Q: What does DFT (LDA) give for a (1 0 1) slab of Ca3W2N6 (I4/mmm, no. 139) (7.6 Å thick) (remark: doubtful: it includes the strain energy of another functional's geometry)?
A: The specific surface energy is 1.38 J/m^2.